{"formula": "La2LuScGa4", "sg": "No. 123", "xc": "PET-OMAD-S (machine-learned potential)", "volume [Å³ per atom]": 22.2}